Computed values

## amorphous HfO₂ surface with an OH density of 6.7 nm⁻², HfCl4 adsorbed on a full inhibitor layer of pivalic acid (bound by tBuCOOH + OH* → C5H9O2* + H2O; 3.3 per nm²), 1.19 nm² supercell, gas pressure 10 Pa
transition-state theory on HSE06-D3(BJ)//r²SCAN+rVV10 results
remark: not checked against measurements; it binds more strongly between the inhibitors; one patch of a glass that a learned potential made; rates may be too high at low temperature; with estimated vibrations
log10 of the equilibrium fractional coverage of the molecular (non-dissociated) precursor state at 250 °C, ignoring its reactions: -8.1

## bare W(110) slab, Mo(CO)6 adsorbed on a full inhibitor layer of trimethoxy(phenyl)silane (bound by SiPh(OMe)3 → SiC9H13O3* + ½ H2; 1.3 per nm²), less one molecule per cell,, 1.48 nm² surface unit cell
r²SCAN+rVV10 results
remark: the adsorbed molecule has taken so much charge that it has all but reacted
nearest-neighbour distance from the molecule's C to surface W: 2.07 Å
elevation of the precursor's Mo above the highest non-hydrogen atom of the undisturbed layer: -2.8 Å
net Bader charge of the adsorbed molecule: -3.79 e